Q: What does DFT-PBE give for AgCl₂Na (#166)?
A: The computed smallest direct gap is 2.649 eV.

Q: What does DFT-PBEsol give for Al₃GaMg₂O₈ (#8) (under uniaxial strain of +0.75% in the [010] direction)?
A: The longest distance from Al to its first shell of neighbours is 2.035 Å and the mean transverse strain is -0.272 %.